Simulation summary

Formula, Case, Theory, "R(As-Si) in the transition-state geometry, new bond [Å]", "R(H-Si) in the transition-state geometry, new bond [Å]", Transition-state interatomic distance of the As–H bond broken in the reaction [Å], Lower bound on ν_imag at the transition state [cm⁻¹]
clean Si(001)-2×1 at an in-plane strain of −1.5%, "reaction AsH3(g) → AsH2* + H* (dissociative adsorption) at the two atoms of one dimer (bare Si and bare Si), in-plane supercell area 2.29 nm²", r2SCAN+rVV10, 2.40, 2.12, 1.64, 859